Computed values

According to HSE06+D3(BJ), a neutral platinum vacancy defect (site 3 of 3) in HfPt3Se5Te3 in P3m1 (36-atom supercell, referenced to the pure elements) (remark: doubtful: it includes the strain energy of another functional's geometry) has an E_f of 3.62 eV.

According to DFT-PBEsol, neutral selenium on the germanium site (next to 1 S, 4 Se and 1 Te) in Ge6SSe2Te3 in P1 (24-atom supercell, referenced to the pure elements) has an E_f of 1.30 eV.

At the DFT-PBEsol level, neutral antimony on the palladium site (site 3 of 5) in Au3Pd12Sb in P4/mmm (32-atom supercell, referenced to the pure elements) shows an E_f of -1.12 eV.

According to DFT-PBEsol, a neutral As-on-Al antisite (site 3 of 3) in InGa3Al3As7 in R3m (42-atom cell, from the pure elements) (remark: doubtful: it relaxed to a cell whose proportions differ from the given one's by over 8%) has an E_f of 2.17 eV.

At the LAK level, a neutral Mg interstitial in MgCd2HgTe4 in Pm (32-atom cell, from the pure elements) (remark: doubtful: it includes the strain energy of another functional's geometry) shows an E_f of -0.05 eV.

At the WC level, neutral interstitial gallium in BaGaZn in P-6m2 (24-atom supercell, referenced to the pure elements) (remark: doubtful: it includes the strain energy of another functional's geometry) shows an E_f of 0.25 eV.

According to hybrid DFT (HSE06), a neutral In-on-Zn antisite in ScInZnSe3 in Cmcm (36-atom cell, from the pure elements) (remark: doubtful: it includes the strain energy of another functional's geometry) has an E_f of 1.97 eV.

According to r2SCAN+rVV10, a neutral cobalt vacancy defect (site 5 of 6) in Co3Cu2 in Cm (30-atom supercell, Cu-rich conditions) (remark: doubtful: it includes the strain energy of another functional's geometry) has an E_f of 1.60 eV.

At the PET-MAD-S 1.6 (machine-learned potential) level, neutral indium on the platinum site (next to 1 Hf, 3 In, 4 Pt and 3 Sc) in HfIn2Pt4Sc in P-6m2 (32-atom supercell, referenced to the pure elements) shows an E_f of 1.18 eV.

At the DFT-PBEsol level, a neutral germanium vacancy defect (5-fold site) in Ge3Mg4SnSr2 in P-4m2 (30-atom supercell, referenced to the pure elements) shows an E_f of 1.93 eV.

At the MACE-MPA-0 (machine-learned potential) level, a neutral Cu-on-Ag antisite in Sc4Pt2AgCu in R-3m (32-atom cell, from the pure elements) shows an E_f of -0.06 eV.

According to DFT-PBEsol, a neutral mercury vacancy defect (site 1 of 2) in Cd2HgSeTe2 in P3m1 (36-atom supercell, referenced to the pure elements) has an E_f of 1.63 eV.

According to DFT (r2SCAN), neutral calcium on the barium site in AlBaCaCu in R3m (28-atom supercell, referenced to the pure elements) has an E_f of -0.12 eV.

According to r2SCAN+SOC, neutral iridium on the palladium site (4-fold site) in Ca2Ga4IrPd3 in P-4m2 (30-atom supercell, referenced to the pure elements) (remark: doubtful: it includes the strain energy of another functional's geometry) has an E_f of 0.32 eV.

At the DFT (r2SCAN) level, a neutral silver vacancy defect in AgAl3Cu in I4mm (45-atom supercell, referenced to the pure elements) shows an E_f of 0.34 eV.

At the MS-PBEl level, a neutral tellurium vacancy defect (next to 3 Zr) in TaTe8Zr3 in R-3m (24-atom supercell, referenced to the pure elements) (remark: doubtful: it includes the strain energy of another functional's geometry) shows an E_f of 2.83 eV.